Computed values

Calculations on an O atom (neighbours Ga at 1.86 Å (which has 4 O), Zn at 1.95 Å (4 O), In at 2.13 Å (6 O); 1.99 Å from the defect) at an O vacancy (charge +2; the missing O was bonded to 2 Ga and 1 Zn; nearest metals Ga at 2.1 Å, Zn at 2.2 Å, Ga at 2.6 Å, Zn at 3.0 Å and In at 3.2 Å) in InGaZnO₄ with an amorphous structure with r2SCAN meta-GGA (remark: such values missed their lab check; a learned potential made the glass) yield a quadrupole coupling C_Q of ¹⁷O of 6.11 MHz and a field-gradient asymmetry η of 0.21.